Simulation summary

a (111) superlattice of perovskite SrTiO3 and BaTiO3, 1 and 1 cation planes in turn, stress-free by LDA (remark: not checked against measurements) => energy relative to 0.5 perovskite SrTiO3 + 0.5 perovskite BaTiO3 42.2 meV per formula unit
LiNbO3 in R3c, cleavage on the (11-20) plane, LiNbO3-type structure, a corrugated cut whose sides interlock by 0.73 Å, with O outermost on both sides by r2SCAN (remark: this cut was chosen for its relaxed work, and a flat one may break fewer bonds) => density of broken bonds 29.1 per nm²
zinc-blende Si0.5Ge0.5 in F-43m, F interstitial (F(i)), an ordered alloy, charge +1, atom: Ge with 1 F at 1.97 Å and 3 Si at 2.37 Å, 2.0 Å from the defect by PBEsol ΔSCF on r²SCAN geometries (remark: such values missed their lab check; metastable, as the same atoms form a lower defect; one k-point can split like atoms by about 0.3 eV; less sure, as charge may have moved towards the hole) => core-level Ge 2p binding-energy shift (relative to the perfect crystal) 0.93 eV
fully NH-covered TiN(111), with NH on the N sites that continue the bulk lattice, C atom (in C3H9Si; bonded to 3 H and Si; one of 3 alike) of the adsorbed product of the step N-H* + SiMe3(NMe2) → N-SiMe3* + HNMe2, θ = 1.08 nm⁻² by r²SCAN ΔSCF on r²SCAN+rVV10 geometries (remark: not checked against measurements; an idealized termination; the product may have lower forms) => initial-state part of the C 1s shift (relative to C bonded to 3 H and Si in gaseous SiMe3(NMe2), after adding the adsorbate-free surface's work function) -0.58 eV